{"formula": "alpha-manganese molybdate", "xc": "r2SCAN+U+rVV10, without spin-orbit coupling, averaged at 300 K, over all directions", "⟨mh*⟩ [m_0]": 4.40}
{"formula": "Ba₃Hf₂O₇", "sg": "I4/mmm, #139", "xc": "r2SCAN, averaged at 300 K, over all directions", "⟨mh*⟩ [m_0]": 2.74}
{"formula": "CsK2Sc(PO4)2", "sg": "P-3m1", "xc": "r2SCAN+rVV10, averaged at 300 K", "⟨mh*⟩ [m_0]": 3.83}
{"formula": "CdSiN₂", "sg": "Pna2₁, #33", "xc": "r2SCAN, averaged at 300 K, over all directions", "⟨mh*⟩ [m_0]": 1.08}
{"formula": "NaPaO₃", "sg": "Pm-3m, #221", "xc": "r2SCAN, averaged at 300 K, over all directions", "⟨mh*⟩ [m_0]": 0.73}
{"formula": "CdZn₂Te₂S", "sg": "Cmc2₁, #36", "xc": "r2SCAN+rVV10, without spin-orbit coupling, averaged at 300 K, over all directions", "⟨mh*⟩ [m_0]": 0.73}
{"formula": "TmCrO3", "sg": "Pnma", "xc": "r2SCAN+U+rVV10, without spin-orbit coupling, averaged at 300 K, over all directions", "⟨mh*⟩ [m_0]": 3.74}
{"formula": "Mg₄(CN₂)N₂", "sg": "Pnma, #62", "xc": "r2SCAN, averaged at 300 K, over all directions", "⟨mh*⟩ [m_0]": 1.09}